Crystal; Space group; Case; Theory; Remark; Result; expt.
In2V3; R-3m; at a pressure of 2 GPa; CHGNet 0.3.0 (machine-learned potential); -; volume 16 Å³ per atom; -
InTi2N; P63/mmc; -1.6% strain applied along the [1-100] axis; r2SCAN meta-GGA; -; "density of states within about 0.2 eV of the Fermi level 0.496 states/eV per atom; energy relative to the unstrained cell 2.739 meV/atom; uniaxial stress, positive in tension -3.942 GPa"; -
PtNiCo2W2Ti2; Cmmm; -; DFT-LDA; -; density of states within about 0.2 eV of the Fermi level 0.961 states/eV per atom; -
CsK2TlCl4; P2/m; -; GGA-PBEsol; -; "refractive index at 193 nm 1.608; extinction coefficient at 193 nm 0.725; long-wavelength refractive index (mean over directions) 1.686"; -
D022 VPt3; I4/mmm; -; TM; -; "density of states within about 0.2 eV of the Fermi level 0.888 states/eV per atom; mean Fermi velocity 3.305 10⁵ m/s; spin polarisation near the Fermi level 34.11 %; largest spin moment on one atom 0.802 μB"; VPt3 (phase not stated): ordered moment 1 μB (for V, 1.7 K, atomically ordered)
YbLaH2O4; Pm; (100) in-plane biaxial strain of -2.4%; GGA-PBEsol; -; volume 11 Å³ per atom; -
Sn4H8N2S2; C2/c; (001) in-plane biaxial strain of -2%; rVV10; -; mean electron mass 0.62 electron masses; -
Ga2CuTi6; P-62m; -; MS1; -; computed band gap 0.0 eV; -
SnMg7; Fm-3m; +3% biaxial (001) strain at constant perpendicular cell length; HSE06 hybrid DFT; -; computed band gap 0.0 eV; -
Zn3CdSiO6; R3m; -; SevenNet-l3i5 (machine-learned potential); -; lowest optical phonon at the zone centre (negative if imaginary) -186.3 cm⁻¹; -
PtNiTa; C2/m; -; optPBE-vdW; -; density of states within about 0.4 eV of the Fermi level 0.479 states/eV per atom; -
Nb3Hf4C6; R-3m; -; r2SCAN meta-GGA; -; density of states within about 0.4 eV of the Fermi level 0.377 states/eV per atom; -
GaAl3Mg2O8; R-3m; -; SevenNet-0 (machine-learned potential); -; energy of formation -2.8 eV per atom; -
Al3CoTi2; Cmmm; -; GGA-PBEsol; -; energy of formation -0.4 eV per atom; -
HgZn3MnZr; R3m; +2.4% strain applied along the [0001] axis; AM05; -; "density of states within about 0.2 eV of the Fermi level 0.532 states/eV per atom; spin polarisation near the Fermi level -29.59 %; largest spin moment on one atom 2.549 μB"; -
VMgF6; C2/m; -; r2SCAN meta-GGA; -; largest spin moment on one atom 0.839 μB; -
Al3Cd4AgBa2; P-4m2; -; GGA-PBEsol; -; energy of formation -0.2 eV per atom; -
Sc2PtPdGa2; P-6m2; -; GGA-PBEsol; -; energy of formation -1.0 eV per atom; -
C3H5N3O8; Cmc21; at a pressure of 8 GPa; r²SCAN+D4; doubtful; mean electron mass 6.51 electron masses; -
CaNbS3; Pm-3m; -; LDA+SOC; -; volume 21 Å³ per atom; -
Mo2ZnMgN4; P-3m1; -2.4% strain applied along the [0001] axis; HSE06 hybrid DFT; -; computed smallest direct gap 2.477 eV; -
BaGe3Te4; Pm; (100) in-plane biaxial strain of +1.5%; r2SCAN meta-GGA; -; "hole mass (harmonic mean over directions) 0.424 m_e; energy relative to the unstrained cell 1.809 meV/atom; mean in-plane stress, positive in tension 0.637 GPa"; -
NiFeCu2Co6; Amm2; lattice fixed to that of Co6Pd2FeNi; GGA-PBEsol; -; "density of states within about 0.2 eV of the Fermi level 0.953 states/eV per atom; spin polarisation near the Fermi level -64.11 %; largest spin moment on one atom 2.665 μB"; -
Ga3Se2S; P3m1; -; MS2; -; computed band gap 1.5 eV; -